Computed values

* rutile (TiO2), point defect Os_Ti, charge +2, spin 1, about C2h symmetry, nucleus: Os with 6 O at 1.87 to 1.95 Å, part of the defect and with the most spin: r2SCAN on HSE06 geometries (remark: transition-metal guests' couplings missed their lab check; the orbital term is left out, and may be large; the isotropic part lacks core polarization; in a test radical the isotropic part was over 25% off the all-electron value) axial part b of the ¹⁸⁹Os hyperfine interaction (A∥ = a_iso + 2b) 33.3 MHz
* alpha-Al2O3, point defect Os_Al, charge +2, spin 3/2, about C3 symmetry, nucleus: Os with 6 O at 1.91 to 1.96 Å, part of the defect and with the most spin: DFT-HSE06 (remark: transition-metal guests' couplings missed their lab check; the orbital term is left out, and may be large; the isotropic part lacks core polarization; in a test radical the isotropic part was over 25% off the all-electron value) axial part b of the ¹⁸⁹Os hyperfine interaction (A∥ = a_iso + 2b) 0.82 MHz